Computed values

Calculations on BaCaZnP2 (Cmc2_1, #36) with HSE06 + SOC yield an intrinsic carrier concentration at 600 K of 4.2e+14 cm⁻³ and an intrinsic carrier concentration at 900 K of 4e+16 cm⁻³.
With r2SCAN + SOC, we obtain for YMoN3 (P2_1/m, #11) an intrinsic carrier concentration at 900 K of 2.1e+16 cm⁻³.
With r2SCAN + SOC, we obtain for NaNiIO6 (P312, #149) (remark: The holes are so heavy that they may hop rather than move in bands, which the calculation assumes) an intrinsic carrier concentration at 900 K of 4.1e+16 cm⁻³.
With HSE06 + SOC, we obtain for Sr5Bi3F (I4/mcm, #140) an intrinsic carrier concentration at 300 K of 5e+17 cm⁻³, an intrinsic carrier concentration at 600 K of 2.7e+18 cm⁻³ and an intrinsic carrier concentration at 900 K of 8.3e+18 cm⁻³.
Calculations on CuPS3 (P42/mnm) with r2SCAN + SOC (remark: The undoped crystal's own electrons and holes change the coefficient by 10 μV/K or more up to 10¹⁸ per cm³ at 900 K, and the second set's often at heavier doping and lower temperature too. Those values hang on the gap, and on giving electrons and holes the same relaxation time. r2SCAN usually makes a gap too narrow. HSE06 gives these bands a gap of 2.23 eV) yield an intrinsic carrier concentration at 900 K of 1.6e+17 cm⁻³.
Calculations on LaBiO4 (P2_1/c, #14) with r2SCAN + SOC (remark: The undoped crystal's own electrons and holes change the coefficient by 10 μV/K or more up to 10¹⁸ per cm³ at 900 K, and the second set's often at heavier doping and lower temperature too. Those values hang on the gap, and on giving electrons and holes the same relaxation time. r2SCAN usually makes a gap too narrow. HSE06 gives these bands a gap of 2.23 eV) yield an intrinsic carrier concentration at 900 K of 6.5e+16 cm⁻³.
Calculations on HfNI (R-3m) with HSE06 + SOC yield an intrinsic carrier concentration at 900 K of 3.5e+16 cm⁻³.
With r2SCAN + SOC, we obtain for Bi3SeS3 (P21/m) (remark: The undoped crystal's own electrons and holes change the coefficient by 10 μV/K or more up to 10²¹ per cm³ at 300 K, up to 10²¹ at 600 K and up to 10²¹ at 900 K, and the second set's often at heavier doping and lower temperature too. Those values, of which some even have their sign reversed, hang on the overlap, and on giving electrons and holes the same relaxation time. r2SCAN can close a real gap. HSE06 gives these bands no gap) an intrinsic carrier concentration at 300 K of 1.7e+21 cm⁻³, an intrinsic carrier concentration at 600 K of 1.7e+21 cm⁻³ and an intrinsic carrier concentration at 900 K of 1.8e+21 cm⁻³.
Calculations on cobalt sulfarsenide (P2_13, #198) with r2SCAN + SOC (remark: The undoped crystal's own electrons and holes change the coefficient by 10 μV/K or more up to 10¹⁸ per cm³ at 900 K, and the second set's often at heavier doping and lower temperature too. Those values hang on the gap, and on giving electrons and holes the same relaxation time. r2SCAN usually makes a gap too narrow. HSE06 gives these bands a gap of 1.72 eV) yield an intrinsic carrier concentration at 600 K of 1.3e+16 cm⁻³ and an intrinsic carrier concentration at 900 K of 9.5e+17 cm⁻³.
With HSE06 + SOC, we obtain for K2PdSe2 (Immm, #71) an intrinsic carrier concentration at 900 K of 1.2e+16 cm⁻³.
Calculations on antifluorite Mg2Sn (Fm-3m) with HSE06 + SOC yield an intrinsic carrier concentration at 300 K of 4.7e+18 cm⁻³, an intrinsic carrier concentration at 600 K of 2e+19 cm⁻³ and an intrinsic carrier concentration at 900 K of 4.6e+19 cm⁻³.
Calculations on 1T-SnSe2 (P-3m1) with HSE06 + SOC yield an intrinsic carrier concentration at 600 K of 1.8e+15 cm⁻³ and an intrinsic carrier concentration at 900 K of 1.7e+17 cm⁻³.
With r2SCAN + SOC, we obtain for Ge2TeS2 (Cc) an intrinsic carrier concentration at 900 K of 5.3e+16 cm⁻³.
Calculations on Hg2Cd2ZnTe5 (I-4m2, #119) with r2SCAN + SOC (remark: The undoped crystal's own electrons and holes change the coefficient by 10 μV/K or more up to 10¹⁹ per cm³ at 600 K and up to 10¹⁹ at 900 K, and the second set's often at heavier doping and lower temperature too. Those values, of which some even have their sign reversed, hang on the gap, and on giving electrons and holes the same relaxation time. r2SCAN usually makes a gap too narrow. HSE06 gives these bands a gap of 0.60 eV) yield an intrinsic carrier concentration at 300 K of 8.8e+15 cm⁻³, an intrinsic carrier concentration at 600 K of 3.9e+17 cm⁻³ and an intrinsic carrier concentration at 900 K of 1.9e+18 cm⁻³.
Calculations on Ag2CuSbSe4 (I-42m, #121) with r2SCAN + SOC (remark: The undoped crystal's own electrons and holes change the coefficient by 10 μV/K or more up to 10²⁰ per cm³ at 300 K, up to 10²¹ at 600 K and up to 10²¹ at 900 K, and the second set's often at heavier doping and lower temperature too. Those values hang on the overlap, and on giving electrons and holes the same relaxation time. r2SCAN can close a real gap) yield an intrinsic carrier concentration at 300 K of 1.7e+20 cm⁻³, an intrinsic carrier concentration at 600 K of 2.3e+20 cm⁻³ and an intrinsic carrier concentration at 900 K of 3.4e+20 cm⁻³.
With r2SCAN + SOC, we obtain for BaLa2TiN4 (Cmcm, #63) (remark: The undoped crystal's own electrons and holes change the coefficient by 10 μV/K or more up to 10¹⁸ per cm³ at 900 K, and the second set's often at heavier doping and lower temperature too. Those values hang on the gap, and on giving electrons and holes the same relaxation time. r2SCAN usually makes a gap too narrow. HSE06 gives these bands a gap of 1.95 eV) an intrinsic carrier concentration at 900 K of 9.1e+16 cm⁻³.
With r2SCAN + SOC, we obtain for Ba4VN4 (P-1, #2) (remark: The undoped crystal's own electrons and holes change the coefficient by 10 μV/K or more up to 10¹⁹ per cm³ at 300 K, up to 10²⁰ at 600 K and up to 10²⁰ at 900 K, and the second set's often at heavier doping and lower temperature too. Those values, of which some even have their sign reversed, hang on the gap, and on giving electrons and holes the same relaxation time. r2SCAN usually makes a gap too narrow. HSE06 gives these bands a gap of 0.36 eV) an intrinsic carrier concentration at 300 K of 2.6e+18 cm⁻³, an intrinsic carrier concentration at 600 K of 4.1e+19 cm⁻³ and an intrinsic carrier concentration at 900 K of 1.4e+20 cm⁻³.
With r2SCAN + SOC, we obtain for antiperovskite Sr3SbN (Pm-3m, #221) (remark: The undoped crystal's own electrons and holes change the coefficient by 10 μV/K or more up to 10¹⁸ per cm³ at 600 K and up to 10¹⁹ at 900 K, and the second set's often at heavier doping and lower temperature too. Those values, of which some even have their sign reversed, hang on the gap, and on giving electrons and holes the same relaxation time. r2SCAN usually makes a gap too narrow. HSE06 gives these bands a gap of 0.86 eV) an intrinsic carrier concentration at 300 K of 5.6e+14 cm⁻³, an intrinsic carrier concentration at 600 K of 2.5e+17 cm⁻³ and an intrinsic carrier concentration at 900 K of 2.7e+18 cm⁻³.
Calculations on Mg2TiRh5B2 (P4/mbm, #127) with HSE06 + SOC yield an intrinsic carrier concentration at 300 K of 3.8e+21 cm⁻³, an intrinsic carrier concentration at 600 K of 3.9e+21 cm⁻³ and an intrinsic carrier concentration at 900 K of 3.9e+21 cm⁻³.
Calculations on NaCu3Te2 (R-3m) with r2SCAN + SOC (remark: The undoped crystal's own electrons and holes change the coefficient by 10 μV/K or more up to 10¹⁸ per cm³ at 600 K and up to 10¹⁹ at 900 K, and the second set's often at heavier doping and lower temperature too. Those values, of which some even have their sign reversed, hang on the gap, and on giving electrons and holes the same relaxation time. r2SCAN usually makes a gap too narrow. HSE06 gives these bands a gap of 0.79 eV) yield an intrinsic carrier concentration at 300 K of 1.2e+15 cm⁻³, an intrinsic carrier concentration at 600 K of 2.3e+17 cm⁻³ and an intrinsic carrier concentration at 900 K of 2.3e+18 cm⁻³.
Calculations on RuP3 (P-1) with r2SCAN + SOC (remark: The undoped crystal's own electrons and holes change the coefficient by 10 μV/K or more up to 10¹⁸ per cm³ at 900 K, and the second set's often at heavier doping and lower temperature too. Those values hang on the gap, and on giving electrons and holes the same relaxation time. r2SCAN usually makes a gap too narrow. HSE06 gives these bands a gap of 1.91 eV) yield an intrinsic carrier concentration at 600 K of 2.7e+15 cm⁻³ and an intrinsic carrier concentration at 900 K of 2.7e+17 cm⁻³.
With r2SCAN + SOC, we obtain for Sr2PtTiO6 (I4/m, #87) (remark: The undoped crystal's own electrons and holes change the coefficient by 10 μV/K or more up to 10¹⁸ per cm³ at 900 K, and the second set's often at heavier doping and lower temperature too. Those values hang on the gap, and on giving electrons and holes the same relaxation time. r2SCAN usually makes a gap too narrow. HSE06 gives these bands a gap of 2.48 eV) an intrinsic carrier concentration at 600 K of 1.6e+15 cm⁻³ and an intrinsic carrier concentration at 900 K of 1.9e+17 cm⁻³.
With r2SCAN + SOC, we obtain for Sr2Zn2O2TeSe (P3m1, #156) an intrinsic carrier concentration at 600 K of 1.5e+14 cm⁻³ and an intrinsic carrier concentration at 900 K of 1.4e+16 cm⁻³.
With HSE06 + SOC, we obtain for Rb2Te5 (C2/m, #12) an intrinsic carrier concentration at 600 K of 3.2e+16 cm⁻³ and an intrinsic carrier concentration at 900 K of 8.3e+17 cm⁻³.
Calculations on HoAgSn (P63mc) with HSE06 yield an intrinsic carrier concentration at 300 K of 4.1e+20 cm⁻³, an intrinsic carrier concentration at 600 K of 4.2e+20 cm⁻³ and an intrinsic carrier concentration at 900 K of 4.6e+20 cm⁻³.
Calculations on SiAsS (P-1, #2) with r2SCAN + SOC yield an intrinsic carrier concentration at 900 K of 1.5e+16 cm⁻³.
With r2SCAN + SOC, we obtain for half-Heusler ScNiSb (remark: The undoped crystal's own electrons and holes change the coefficient by 10 μV/K or more up to 10¹⁹ per cm³ at 600 K and up to 10²⁰ at 900 K, and the second set's often at heavier doping and lower temperature too. Those values hang on the gap, and on giving electrons and holes the same relaxation time. HSE06 gives these bands a gap of 0.35 eV) an intrinsic carrier concentration at 300 K of 8.8e+16 cm⁻³, an intrinsic carrier concentration at 600 K of 6.1e+18 cm⁻³ and an intrinsic carrier concentration at 900 K of 3.2e+19 cm⁻³.
Calculations on MgHg2Te3 (Cmc2_1, #36) with r2SCAN + SOC (remark: The undoped crystal's own electrons and holes change the coefficient by 10 μV/K or more up to 10¹⁸ per cm³ at 600 K and up to 10¹⁹ at 900 K, and the second set's often at heavier doping and lower temperature too. Those values, of which some even have their sign reversed, hang on the gap, and on giving electrons and holes the same relaxation time. r2SCAN usually makes a gap too narrow. HSE06 gives these bands a gap of 0.83 eV) yield an intrinsic carrier concentration at 300 K of 8e+13 cm⁻³, an intrinsic carrier concentration at 600 K of 5e+16 cm⁻³ and an intrinsic carrier concentration at 900 K of 5.8e+17 cm⁻³.
Calculations on Cu2MgTiSe4 (I-42m, #121) with r2SCAN + SOC (remark: The undoped crystal's own electrons and holes change the coefficient by 10 μV/K or more up to 10¹⁸ per cm³ at 600 K and up to 10¹⁹ at 900 K, and the second set's often at heavier doping and lower temperature too. Those values hang on the gap, and on giving electrons and holes the same relaxation time. r2SCAN usually makes a gap too narrow. HSE06 gives these bands a gap of 1.71 eV) yield an intrinsic carrier concentration at 600 K of 6.3e+16 cm⁻³ and an intrinsic carrier concentration at 900 K of 2.4e+18 cm⁻³.
Calculations on Sr2IrTaO6 (C2/m, #12) with r2SCAN + SOC yield an intrinsic carrier concentration at 900 K of 1.1e+16 cm⁻³.
Calculations on CaCu4As2 (R-3m, #166) with r2SCAN + SOC (remark: The undoped crystal's own electrons and holes change the coefficient by 10 μV/K or more up to 10²¹ per cm³ at 300 K, up to 10²¹ at 600 K and up to 10²¹ at 900 K, and the second set's often at heavier doping and lower temperature too. Those values, of which some even have their sign reversed, hang on the overlap, and on giving electrons and holes the same relaxation time. r2SCAN can close a real gap. HSE06 gives these bands no gap) yield an intrinsic carrier concentration at 300 K of 1.6e+21 cm⁻³, an intrinsic carrier concentration at 600 K of 1.6e+21 cm⁻³ and an intrinsic carrier concentration at 900 K of 1.7e+21 cm⁻³.
Calculations on Ca5Al2P6 (Pbam, #55) with HSE06 + SOC yield an intrinsic carrier concentration at 600 K of 1.2e+15 cm⁻³ and an intrinsic carrier concentration at 900 K of 9.7e+16 cm⁻³.